DFT results

| crystal | symmetry | theory | remark | ΔHf [eV atom⁻¹] |
|---|---|---|---|---|
| CdIn₂O₄ | P4̄2m | SevenNet-l3i5 (machine-learned potential) | - | -1.22 |
| ordered Nb₀.₅Ta₀.₅Mo₂ | Cmm2 | vdW-DF-cx | doubtful: it includes the strain energy of another functional's geometry | -0.07 |
| Ca₂Zn₄AlGa₃ | C222 | PET-OMAD-S (machine-learned potential) | - | -0.34 |
| Ni2CuSi | I4/mmm | MS2 | doubtful: it includes the strain energy of another functional's geometry | -0.30 |
| Ag₂CuVTe₄ | P4̄2m | PET-MAD-S 1.6 (machine-learned potential) | - | -0.23 |
| YMgAl | P6̄2m | SevenNet-0 (machine-learned potential) | - | -0.20 |
| Zn4Hg2Se4TeS | Cm | r2SCAN | - | -0.57 |
| SrCaCu₂Ga₂ | P3̄m1 | r2SCAN+SOC | - | -0.31 |
| TaMo2N3 | R32 | PET-OMat-S (machine-learned potential) | - | -0.70 |
| LaRhF6 | R-3 | N12 | doubtful: it includes the strain energy of another functional's geometry | -2.90 |
| Ti₄CN₂O | P2/m | LDA | - | -2.11 |
| SrCaZr₂O₆ | Imm2 | HSE06 | - | -3.40 |